DFT results

Task: estimate the PBE result for RbCuHfN2 in P-4m2.
Answer: volume 19.0 Å³/atom